Simulation summary

OFR2 run on Au2Sn3 (space group P63/mmc) (remark: doubtful) finished: density of states within about 0.4 eV of the Fermi energy = 0.397 states/eV per atom
BEEF-vdW run on TiCoNiCu (space group Pmmm), Au_{Ni}, 1/8 substitution finished: density of states within about 0.4 eV of the Fermi energy = 0.668 states/eV per atom
AM05 run on Ti2TaRu6Al3 (space group P-3m1) finished: density of states within about 0.4 eV of the Fermi energy = 0.689 states/eV per atom
DFT-HSE06 run on scandium monotelluride (space group P63/mmc), Cu_{Sc}, 1/16 substitution finished: density of states within about 0.4 eV of the Fermi energy = 0.434 states/eV per atom
DFT-PBEsol run on HfTl2Ga (space group Fmmm) finished: density of states within about 0.4 eV of the Fermi energy = 0.394 states/eV per atom, Voigt–Reuss–Hill shear modulus = 37.78 GPa, Young's modulus E in the Hill approximation = 98.58 GPa, Poisson's ratio (Hill) = 0.305, speed of sound (longitudinal, polycrystalline) = 3.226 km s⁻¹, transverse sound velocity vt of the polycrystalline aggregate = 1.710 km s⁻¹
DFT-PBEsol run on hollandite KCr4O8 finished: density of states within about 0.4 eV of the Fermi energy = 0.346 states/eV per atom, spin polarisation near the Fermi level = 99.32 %, largest local spin magnetic moment μ_spin = 1.964 μB
HISS run on ScHf2Pt2 (space group P4/mbm) finished: density of states within about 0.4 eV of the Fermi energy = 0.652 states/eV per atom
DFT-r2SCAN run on Y6P3TeSe2 (space group P-1), As_{P} (site 2 of 2), 1/9 substitution finished: density of states within about 0.4 eV of the Fermi energy = 0.320 states/eV per atom
WC run on L12 Ni3Ge finished: density of states within about 0.4 eV of the Fermi energy = 0.686 states/eV per atom
DFT-PBEsol run on Ti5Ge (space group C2/m), Sc_{Ti} (site 1 of 3), 1/30 substitution finished: density of states within about 0.4 eV of the Fermi energy = 1.255 states/eV per atom
DFT-HSE06 run on HfFe6Ga6 (space group Immm) finished: density of states within about 0.4 eV of the Fermi energy = 0.325 states/eV per atom, spin polarisation near the Fermi level = -19.58 %, largest local spin magnetic moment μ_spin = 2.897 μB
LAK run on La2FeRhGe4 (space group Pm) finished: density of states within about 0.4 eV of the Fermi energy = 0.388 states/eV per atom